Relaxed structures from a DFT study of these cases:
- F on N's site with added H near the interface of Si3N4 on the polar faces of GaN
- F on N's site near the interface of Si3N4 on the polar faces of GaN

They can include metastable forms and reference structures, such as a clean host or a free molecule. Learned potentials proposed many of the starting structures, and made any amorphous part.

A periodic cell (FGa75H22N145Si50, charge +1), relaxed in HSE06:
293
Lattice="11.4786 0 0 -0.4415 11.4701 0 -0.2932 -0.2245 23.9293" pbc="T T T"
H 7.269 10.292 0.026
N 10.168 1.223 0.446
N 0.037 6.62 0.531
N 9.186 4.393 0.674
N 7.002 1.956 0.82
N 3.847 2.704 0.834
N 0.774 3.552 0.823
N 6.14 4.972 0.757
N 2.178 8.856 0.822
N 10.546 9.629 0.791
N 4.312 11.083 0.777
N 1.695 0.421 0.863
N 3.074 5.763 0.865
N 8.312 7.35 0.929
N 5.275 8.074 0.898
N 7.429 10.396 1.016
Ga 8.748 2.488 1.244
Ga 1.803 7.023 1.326
Ga 10.143 7.83 1.336
Ga 9.241 10.965 1.321
Ga 6.537 0.26 1.445
Ga 3.385 0.894 1.449
Ga 0.412 1.671 1.351
Ga 5.698 3.165 1.4
Ga 10.957 4.855 1.384
Ga 7.853 5.551 1.444
Ga 4.767 6.254 1.404
Ga 0.849 10.172 1.388
Ga 2.591 4.073 1.45
Ga 3.926 9.333 1.488
Ga 7.007 8.609 1.56
N 0.364 1.722 3.335
N 8.807 2.49 3.271
N 10.976 4.797 3.302
N 1.728 7.085 3.313
N 10.12 7.827 3.312
N 9.232 10.922 3.311
N 6.544 0.183 3.405
N 3.483 0.936 3.407
N 5.663 3.251 3.367
N 2.581 3.99 3.397
N 7.886 5.536 3.372
N 4.835 6.309 3.379
N 3.919 9.357 3.412
N 0.818 10.108 3.37
N 7.013 8.605 3.469
Ga 7.021 1.985 3.947
Ga -0.007 6.558 3.925
Ga 1.691 0.437 3.98
Ga 10.102 1.226 3.991
Ga 3.91 2.723 4.017
Ga 0.817 3.488 3.977
Ga 9.223 4.255 3.963
Ga 6.113 5.018 4.011
Ga 3.044 5.793 3.955
Ga 8.354 7.318 3.99
Ga 2.132 8.851 4.01
Ga 10.539 9.631 3.972
Ga 7.466 10.42 4.011
Ga 5.236 8.075 4.051
Ga 4.354 11.149 4.052
N 0.014 6.499 5.845
N 7.015 1.978 5.927
N 0.831 3.476 5.938
N 9.227 4.269 5.925
N 3.051 5.787 5.931
N 1.691 0.429 5.967
N 10.102 1.207 5.961
N 3.913 2.729 5.972
N 6.131 5.025 5.961
N 8.354 7.332 5.957
N 5.236 8.091 5.992
N 2.131 8.864 5.969
N 10.528 9.594 5.977
N 7.467 10.408 5.973
N 4.352 11.15 6
Ga 10.168 7.76 6.409
Ga 6.565 0.205 6.6
Ga 3.453 0.954 6.609
Ga 0.39 1.712 6.619
Ga 8.767 2.486 6.573
Ga 5.681 3.235 6.579
Ga 2.591 4.01 6.582
Ga 11.004 4.747 6.554
Ga 7.895 5.542 6.552
Ga 4.8 6.292 6.59
Ga 1.743 7.063 6.552
Ga 7.009 8.626 6.572
Ga 3.895 9.367 6.605
Ga 0.807 10.13 6.63
Ga 9.224 10.9 6.63
H 10.478 7.165 7.955
N 8.733 2.547 8.53
N 5.666 3.244 8.535
N 2.585 4.02 8.548
N 11.009 4.714 8.521
N 7.884 5.595 8.502
N 4.798 6.297 8.545
N 1.744 7.086 8.508
N 6.936 8.668 8.523
N 3.851 9.373 8.549
N 6.542 0.206 8.567
N 3.455 0.974 8.57
N 0.394 1.716 8.601
N 0.784 10.151 8.618
N 9.191 11.014 8.591
Ga 9.205 4.324 9.135
Ga 0.046 6.47 9.091
Ga 5.172 8.106 9.145
F 9.665 8.452 9.148
Ga 10.061 1.324 9.2
Ga 6.984 1.99 9.191
Ga 3.903 2.756 9.213
Ga 0.86 3.483 9.246
Ga 6.111 5.007 9.165
Ga 3.034 5.791 9.195
Ga 8.062 7.334 9.239
Ga 2.107 8.863 9.238
Ga 7.44 10.43 9.216
Ga 4.317 11.147 9.182
Ga 1.74 0.467 9.288
Ga 10.578 10.065 9.501
N -0.103 6.671 10.986
N 10.049 1.274 11.144
N 9.179 4.364 11.056
N 6.12 4.99 11.113
N 2.983 5.819 11.138
N 8.28 7.367 11.098
N 5.223 8.06 11.081
N 4.269 11.1 11.118
N 6.982 1.977 11.157
N 3.885 2.769 11.167
N 0.818 3.55 11.236
N 2.12 8.853 11.188
N 7.426 10.411 11.185
N 1.711 0.443 11.263
N 10.547 9.826 11.436
Ga 10.941 4.889 11.646
Ga 6.461 0.176 11.728
Ga 8.757 2.589 11.71
Ga 4.777 6.263 11.717
Ga 10.056 7.935 11.716
Ga 6.958 8.618 11.75
Ga 5.649 3.221 11.787
Ga 7.837 5.612 11.767
Ga 1.648 7.072 11.804
Ga 3.911 9.293 11.764
Ga 3.482 0.979 11.868
Ga 0.344 1.731 11.854
Ga 2.596 4.067 11.929
Ga 9.089 11.063 11.962
Ga 0.942 10.136 12.077
H 3.713 1.117 13.446
H 0.207 1.515 13.393
N 6.106 0.032 13.561
N 8.934 2.961 13.559
N 10.789 5.208 13.575
N 5.007 6.098 13.605
N 9.976 7.811 13.611
N 6.965 8.281 13.618
N 8.066 5.77 13.664
N 1.377 7.144 13.722
N 4.046 8.678 13.748
N 2.946 4.284 13.799
N 5.571 3.133 13.875
N 9.022 0.011 13.96
H -0.021 4.544 13.995
N 1.569 9.823 13.977
H 6.54 3.388 14.093
Si 9.151 4.578 14.094
H 4.249 9.607 14.144
Si 8.386 7.418 14.161
Si 5.48 7.604 14.21
Si -0.236 6.843 14.262
Si 4.546 4.646 14.367
H 0.455 2.656 14.465
Si 2.373 8.334 14.489
H 9.32 10.99 14.517
Si 5.605 1.349 14.605
Si 6.95 11.194 14.641
Si 8.834 1.737 14.735
N 0.552 3.41 15.146
N 7.258 1.386 15.305
Si 2.174 3.915 15.272
Si 0.894 10.603 15.271
N 1.519 0.809 15.515
N 10.669 10.651 15.682
N 3.366 2.744 15.843
N 9.214 4.326 15.754
N 4.655 0.469 15.907
N 10.108 1.843 15.912
N 5.685 7.646 15.914
N 8.463 7.863 15.859
N 6.579 10.176 15.93
N -0.399 6.789 16.008
N 4.697 4.832 16.094
Si 10.625 3.464 16.177
N 2.796 8.04 16.171
Si -0.099 0.806 16.293
Si 3.02 1.184 16.283
H 9.046 5.105 16.375
N 1.945 5.259 16.399
Si 7.03 8.589 16.443
Si 9.799 7.583 16.902
Si 4.368 7.927 16.908
N 1.281 10.025 16.9
Si 5.265 10.866 16.927
Si 4.528 3.341 16.988
H 6.414 2.057 17.075
Si 3.436 5.393 17.208
Si 0.489 5.754 17.153
Si -0.371 10.197 17.305
N 4.235 9.577 17.522
N 11.076 4.215 17.615
Si 2.503 9.162 17.604
N 5.679 2.352 17.722
H 6.81 6.048 17.842
N 2.588 1.357 17.925
N 10.296 8.912 17.939
N -0.145 0.314 18.008
N 9.399 6.427 18.088
N 4.054 6.698 18.104
N 6.84 0.117 18.175
N 3.49 4.001 18.203
N 7.079 8.768 18.153
H 2.05 0.612 18.34
N 0.6 6.75 18.582
H 8.728 2.147 18.715
Si 7.929 5.989 18.798
Si 2.674 2.725 18.942
Si 7.364 10.359 18.88
N 9.655 2.209 19.121
Si 10.065 3.889 19.052
Si 5.895 1.273 19.155
N 8.358 4.424 19.337
N 2.109 8.842 19.333
Si 10.364 0.683 19.424
Si 10.567 6.512 19.374
N 8.975 10.672 19.498
Si 10.105 9.295 19.642
Si 6.501 8.12 19.718
Si 4.275 6.272 19.824
Si 1.602 7.26 19.933
N 4.979 -0.077 19.953
N 1.304 3.025 19.968
N 3.824 2.282 20.115
N 10.935 4.978 20.075
N 5.426 4.897 20.175
N 7.497 6.854 20.247
N 2.562 5.855 20.266
N 9.893 7.77 20.317
N 4.895 7.92 20.268
N 6.64 9.748 20.317
N 6.401 2.474 20.362
Si 7.111 4.041 20.433
N 2.142 0.312 20.499
Si 1.13 4.654 20.609
N -0.027 9.884 20.587
Si 1.719 10.057 20.576
Si 3.775 0.721 20.798
Si 4.899 3.357 20.755
Si 4.783 9.732 20.801
Si 1.135 1.593 21.049
N 10.995 0.927 21.137
H -0.382 10.698 21.102
N 0.694 7.355 21.542
Si 8.689 7.366 21.468
H 0.149 8.215 21.495
N 3.141 9.88 21.668
Si 7.262 10.084 21.915
N 8.373 0.27 22.153
N 7.365 4.294 22.169
N 0.776 4.821 22.317
N 8.197 8.732 22.326
N 4.521 3.623 22.412
N 9.544 6.017 22.357
N 5.532 10.138 22.401
H 7.569 0.819 22.47
N 4.077 0.928 22.473
Si 9.811 1.246 22.5
N 1.682 2.291 22.533
N 10.125 3.021 22.521
H 5.491 6.11 22.564
Si -0.169 6.224 22.631
Si 8.971 4.385 22.827
Si 5.789 4.712 22.933
Si 3.432 2.395 23.04
Si 0.385 3.34 23.031
Si 4.056 10.819 22.953
H 1.944 8.654 23.731
H 10.183 9.393 23.701
H 7.966 7.288 23.85
H 5.024 7.908 23.81

A periodic cell (FGa75H22N145Si50, net moment 1 μB), relaxed in HSE06:
293
Lattice="11.4786 0 0 -0.4415 11.4701 0 -0.2932 -0.2245 23.9293" pbc="T T T"
H 7.225 10.334 0.008
N 10.161 1.226 0.429
N 0.027 6.625 0.524
N 9.178 4.395 0.664
N 6.122 4.973 0.747
N 1.682 0.428 0.849
N 6.988 1.96 0.805
N 3.833 2.709 0.829
N 0.758 3.557 0.821
N 2.16 8.857 0.819
N 10.531 9.63 0.781
N 4.299 11.086 0.771
N 3.053 5.767 0.864
N 8.296 7.352 0.917
N 5.248 8.074 0.876
N 7.41 10.408 0.995
Ga 8.735 2.489 1.245
Ga 1.782 7.026 1.339
Ga 10.129 7.832 1.335
Ga 9.225 10.972 1.305
Ga 3.37 0.897 1.448
Ga 0.397 1.674 1.353
Ga 5.685 3.166 1.4
Ga 10.943 4.862 1.393
Ga 7.838 5.547 1.429
Ga 4.747 6.256 1.402
Ga 0.835 10.179 1.38
Ga 6.522 0.271 1.451
Ga 2.575 4.077 1.456
Ga 6.981 8.62 1.525
Ga 3.907 9.336 1.484
N 0.348 1.731 3.334
N 8.792 2.494 3.268
N 10.96 4.809 3.314
N 7.859 5.522 3.348
N 1.699 7.089 3.328
N 10.094 7.834 3.315
N 9.212 10.934 3.29
N 6.527 0.19 3.403
N 3.469 0.941 3.401
N 5.643 3.248 3.361
N 2.561 3.995 3.401
N 4.809 6.311 3.374
N 6.976 8.619 3.431
N 3.897 9.363 3.405
N 0.808 10.118 3.358
Ga -0.034 6.566 3.949
Ga 8.297 7.313 3.937
Ga 10.525 9.656 3.947
Ga 1.678 0.446 3.984
Ga 10.085 1.23 3.994
Ga 7.008 1.99 3.955
Ga 3.892 2.727 4.021
Ga 0.797 3.495 3.992
Ga 9.205 4.256 3.97
Ga 6.088 5.014 4.004
Ga 3.021 5.798 3.968
Ga 5.213 8.08 4.043
Ga 2.114 8.859 4.015
Ga 7.452 10.423 4.001
Ga 4.339 11.153 4.054
N 7.006 1.978 5.933
N 9.212 4.267 5.933
N 6.094 5.016 5.949
N 3.013 5.801 5.943
N -0.046 6.545 5.907
N 8.274 7.311 5.879
N 1.684 0.447 5.962
N 10.094 1.2 5.969
N 3.893 2.736 5.974
N 0.805 3.499 5.955
N 5.213 8.091 5.984
N 2.122 8.874 5.972
N 10.527 9.621 5.953
N 7.462 10.404 5.964
N 4.344 11.155 6.002
Ga 10.065 7.81 6.245
Ga 7.858 5.522 6.542
Ga 6.988 8.622 6.548
Ga 6.563 0.2 6.602
Ga 3.445 0.961 6.619
Ga 0.38 1.721 6.629
Ga 8.763 2.477 6.584
Ga 5.664 3.227 6.585
Ga 2.572 4.018 6.596
Ga 10.977 4.771 6.586
Ga 4.775 6.293 6.587
Ga 1.71 7.086 6.573
Ga 3.888 9.371 6.609
Ga 0.812 10.151 6.641
Ga 9.22 10.892 6.637
F 9.805 7.241 8.103
N 8.763 2.488 8.543
N 5.659 3.214 8.541
N 7.819 5.497 8.493
N 4.782 6.292 8.544
N 1.706 7.115 8.529
N 6.999 8.628 8.508
N 6.572 0.178 8.571
N 3.475 0.982 8.579
N 0.396 1.733 8.611
N 2.576 4.028 8.564
N 10.997 4.789 8.555
N 3.89 9.364 8.555
N 0.867 10.218 8.612
N 9.254 10.882 8.613
Ga 9.201 4.287 9.134
Ga 5.209 8.09 9.141
Ga 10.092 1.238 9.214
Ga 6.996 1.97 9.193
Ga 3.901 2.757 9.222
Ga 6.082 4.976 9.164
Ga 3.019 5.805 9.201
Ga 0.049 6.518 9.217
Ga 8.107 7.246 9.157
Ga 2.13 8.891 9.242
Ga 7.473 10.395 9.219
Ga 4.336 11.147 9.181
Ga 1.754 0.493 9.303
Ga 0.841 3.506 9.255
H 10.703 8.309 9.466
Ga 10.664 9.879 9.493
N 8.379 7.392 11.015
N 9.204 4.35 11.059
N 6.151 4.995 11.115
N 3.009 5.818 11.149
N -0.055 6.623 11.102
N 5.262 8.053 11.079
N 4.292 11.097 11.123
N 10.068 1.262 11.155
N 6.998 1.968 11.165
N 3.909 2.776 11.181
N 2.144 8.85 11.201
N 7.456 10.403 11.187
N 1.752 0.455 11.295
N 0.837 3.537 11.253
N 10.584 9.845 11.498
Ga 6.489 0.161 11.726
Ga 8.773 2.575 11.709
Ga 10.961 4.854 11.689
Ga 7.885 5.624 11.731
Ga 4.806 6.257 11.713
Ga 10.125 7.953 11.737
Ga 7.01 8.602 11.718
Ga 5.679 3.227 11.791
Ga 1.692 7.067 11.844
Ga 3.941 9.287 11.758
Ga 3.523 0.985 11.872
Ga 0.363 1.721 11.865
Ga 2.612 4.064 11.932
Ga 9.124 11.052 11.966
Ga 0.972 10.146 12.092
H 0.205 1.526 13.407
H 3.843 1.154 13.471
N 6.115 0.004 13.557
N 8.943 2.956 13.563
N 10.801 5.194 13.611
N 8.09 5.773 13.639
N 5.019 6.093 13.607
N 9.997 7.805 13.631
N 6.99 8.263 13.595
N 2.95 4.281 13.808
N 1.401 7.141 13.757
N 4.068 8.669 13.752
N 5.58 3.137 13.877
N 9.024 0.013 13.974
H -0.015 4.529 14.039
N 1.605 9.825 13.996
H 6.547 3.382 14.111
Si 9.157 4.572 14.096
H 4.277 9.602 14.135
Si 8.407 7.412 14.159
Si 5.501 7.598 14.201
Si -0.218 6.835 14.276
Si 4.555 4.642 14.366
H 0.457 2.65 14.474
Si 2.397 8.336 14.502
H 9.322 10.99 14.525
Si 5.573 1.331 14.571
Si 6.954 11.197 14.644
Si 8.827 1.732 14.737
N 0.559 3.394 15.167
N 7.242 1.385 15.293
Si 2.18 3.908 15.279
Si 0.909 10.597 15.279
N 1.524 0.805 15.516
N 10.683 10.643 15.686
N 3.373 2.737 15.847
N 9.206 4.321 15.76
N 4.652 0.454 15.908
N 10.103 1.837 15.92
N 5.699 7.644 15.91
N 8.472 7.857 15.861
N 6.588 10.173 15.932
N -0.39 6.784 16.021
N 4.703 4.829 16.095
Si 10.62 3.457 16.182
N 2.811 8.035 16.185
Si -0.097 0.802 16.289
Si 3.025 1.176 16.286
H 9.05 5.105 16.378
N 1.95 5.252 16.408
Si 7.04 8.587 16.442
Si 9.807 7.58 16.904
Si 4.385 7.923 16.91
N 1.294 10.026 16.913
Si 5.271 10.863 16.925
Si 4.535 3.336 16.986
H 6.407 2.04 17.06
Si 3.446 5.391 17.209
Si 0.493 5.747 17.16
Si -0.36 10.196 17.309
N 4.251 9.571 17.531
N 11.073 4.212 17.619
Si 2.518 9.158 17.61
N 5.684 2.344 17.717
H 6.815 6.047 17.838
N 2.588 1.354 17.926
N 10.305 8.91 17.941
N -0.142 0.312 18.007
N 9.403 6.427 18.092
N 4.069 6.693 18.106
N 6.845 0.116 18.175
N 3.5 3.998 18.203
N 7.086 8.764 18.154
H 2.047 0.612 18.341
N 0.605 6.744 18.589
H 8.733 2.144 18.691
Si 7.931 5.988 18.797
Si 2.677 2.724 18.939
Si 7.368 10.357 18.879
N 9.652 2.206 19.118
Si 10.063 3.887 19.054
Si 5.898 1.272 19.151
N 8.357 4.422 19.336
N 2.115 8.838 19.337
Si 10.365 0.682 19.421
Si 10.571 6.51 19.378
N 8.978 10.669 19.495
Si 10.107 9.294 19.641
Si 6.503 8.119 19.718
Si 4.28 6.27 19.826
N 4.979 -0.078 19.949
Si 1.606 7.258 19.938
N 1.307 3.025 19.964
N 3.827 2.279 20.109
N 10.935 4.974 20.076
N 5.428 4.895 20.172
N 7.497 6.853 20.245
N 2.567 5.854 20.267
N 9.894 7.77 20.317
N 4.897 7.918 20.27
N 6.64 9.747 20.314
N 6.401 2.473 20.359
Si 7.11 4.04 20.432
N 2.142 0.312 20.497
Si 1.13 4.651 20.61
N -0.024 9.883 20.587
Si 1.721 10.056 20.575
Si 3.775 0.721 20.796
Si 4.899 3.354 20.752
Si 4.784 9.734 20.799
Si 1.134 1.593 21.045
N 10.994 0.928 21.128
H -0.379 10.7 21.099
N 0.696 7.353 21.54
Si 8.69 7.364 21.466
H 0.153 8.214 21.494
N 3.142 9.882 21.665
Si 7.264 10.085 21.911
N 8.371 0.271 22.14
N 7.36 4.296 22.164
N 0.774 4.821 22.315
N 9.542 6.016 22.35
N 8.198 8.733 22.317
N 4.512 3.624 22.404
N 5.531 10.143 22.395
H 7.569 0.816 22.472
N 4.074 0.931 22.468
Si 9.81 1.248 22.498
N 1.676 2.294 22.528
N 10.122 3.024 22.508
H 5.485 6.108 22.55
Si -0.171 6.225 22.633
Si 8.968 4.384 22.824
Si 5.78 4.711 22.928
Si 3.424 2.397 23.038
Si 0.377 3.341 23.031
Si 4.054 10.823 22.953
H 1.925 8.642 23.728
H 10.17 9.39 23.691
H 7.958 7.286 23.836
H 4.983 7.901 23.787
